According to HSE06, interstitial fluorine in tetragonal MgZnSe<sub>2</sub> (P-4m2) (alloy with an ordered atomic arrangement) (remark: a lower state may be missing; the host's gap may be too narrow; this method missed its lab check) has a transition level above valence band (+1/-1) of 0.80 eV and a transition level below conduction band (+1/-1) of 2.14 eV.
According to r2SCAN+rVV10 with HSE06 band edges, interstitial hydrogen in zinc-blende CdTe (remark: spin-orbit coupling matters here, and is left out) has a transition level above valence band (+1/-1) of 1.18 eV and a transition level below conduction band (+1/-1) of 0.39 eV.
According to HISS, boron-site titanium in zinc-blende BAs (μ<sub>tot</sub>(q = 0) = 1 μB, μ<sub>tot</sub>(q = -1) = 2 μB) (remark: this method missed its lab check) has a transition level above valence band (0/-1) of 1.54 eV and a transition level below conduction band (0/-1) of 0.61 eV.
At the DD-r2SCAN level, Ga on Ge's site next to a vacancy of Ge in diamond-cubic Ge (Fd-3m) (in its lowest form at each charge) (remark: the spin is unsure) shows a transition level above valence band (0/-1) of 0.11 eV, a pressure coefficient of the transition level's height above the valence band (0/-1) of -2 meV/GPa and a pressure coefficient of the transition level's depth below the conduction band (0/-1) of 50 meV/GPa.
At the DD-r2SCAN level, silicon-site zinc in zinc-blende SiGe (F-43m) (ordered alloy, total magnetic moment 1 μB for q = -1 and 0 μB for q = -2) shows a transition level above valence band (-1/-2) of 0.38 eV and a transition level below conduction band (-1/-2) of 0.72 eV.
At the HSE06 level, magnesium-site gold in rutile MgF<sub>2</sub> (P4<sub>2</sub>/mnm) (remark: spin-orbit coupling matters here, and is left out; less sure for a partly filled d or f shell; the carriers may be the host's own; a charge may not be stable; the host's gap may be too narrow) shows a transition level above valence band (+2/+1) of 0.95 eV and a transition level below conduction band (+2/+1) of 8.51 eV.
At the rev-vdW-DF2 level, Ru interstitial inside the layer of free-standing monolayer 2H-WSe<sub>2</sub> (remark: the same atoms are lower as another defect; such values missed their lab check) shows a transition level above valence band (+1/0) of -0.12 eV, a transition level below conduction band (+1/0) of 1.72 eV, a transition level relative to the vacuum level (+1/0) of -5.44 eV, a transition level above valence band (0/-1) of 1.14 eV, a transition level below conduction band (0/-1) of 0.46 eV and a transition level relative to the vacuum level (0/-1) of -4.18 eV.
According to DD-RSH-CAM, scandium-site gadolinium in monoclinic ScAl<sub>7</sub>N<sub>8</sub> (Cm) (alloy with an ordered atomic arrangement) (remark: 4f levels left out) has a transition level above valence band (+1/0) of 1.16 eV and a transition level below conduction band (+1/0) of 4.85 eV.
At the HSE06 level, aluminum-site silicon in θ-Al<sub>2</sub>O<sub>3</sub> (C2/m) (on Al bonded to 4 O at 1.77 Å on average, magnetization 1 μB per cell at charge 0 and 0 μB per cell at charge -1) (remark: one charge is never the lowest (negative U)) shows a transition level above valence band (0/-1) of 6.12 eV and a transition level below conduction band (0/-1) of 0.46 eV.
At the HSE06 level, oxygen-site nitrogen in B-Ta<sub>2</sub>O<sub>5</sub> (8f Wyckoff site, 2 Ta neighbours, mean distance 1.92 Å) (remark: an unsure finite-size correction; the host's gap is unsure; not checked against measurements) shows a transition level above valence band (+5/+4) of 2.12 eV and a transition level below conduction band (+5/+4) of 2.63 eV.
At the PBEsol on r2SCAN geometries level, a single Ge interstitial in silicon-rich amorphous SiN:H with 13% H content (average of the lowest-energy sites of the cells) (remark: not checked against measurements; the glass is a bond-switching model) shows a transition level above valence band (+2/0) of 0.03 eV.
At the HSE06 level, the lutetium-scandium pair (Lu<sub>Hf</sub>–Sc<sub>Hf</sub>) in baddeleyite-type HfO<sub>2</sub> (lowest-energy structure taken separately for each charge) (remark: the pair may not be bound; its two charges lie on unlike sites or axes; not checked against measurements) shows a transition level above valence band (0/-2) of 0.97 eV, a pressure coefficient of the transition level's height above the valence band (0/-2) of -3 meV/GPa and a pressure coefficient of the transition level's depth below the conduction band (0/-2) of 3 meV/GPa.
According to r2SCAN, Sn on Si's site next to interstitial N in diamond cubic Si (Fd-3m) (net spin 0 μB at charge +1 and 1 μB at charge 0) (remark: this method missed its lab check) has a transition level above valence band (+1/0) of 0.36 eV and a transition level below conduction band (+1/0) of 0.41 eV.
According to r2SCAN, H-free amorphous silicon oxycarbide (9% C) with one extra Co atom (average of the lowest-energy sites of the cells) (remark: not checked against measurements; the glass is a bond-switching model) has a transition level above valence band (+2/+1) of 1.33 eV, a transition level above valence band (+1/0) of 2.37 eV and a transition level above valence band (0/-1) of 3.65 eV.
According to G0W0@r2SCAN + r2SCAN relaxation energies, Pd on Al's site in GaAl7N8 (Cm) (an ordered alloy, on the 2a site with 4 N neighbours at a mean 1.90 Å) (remark: less sure for a partly filled d or f shell; an unsure finite-size correction; the host's gap may be too narrow; not converged with the cell's size; not checked against measurements) has a transition level above valence band (-2/-3) of 4.73 eV.
At the HSE06 level, Ge on Si's site next to interstitial Li in α-quartz SiO2 (P3221) (in its lowest form at each charge) (remark: not checked against measurements) shows a transition level above valence band (+1/-1) of 5.24 eV, a pressure coefficient of the transition level's height above the valence band (+1/-1) of 91 meV/GPa and a pressure coefficient of the transition level's depth below the conduction band (+1/-1) of 14 meV/GPa.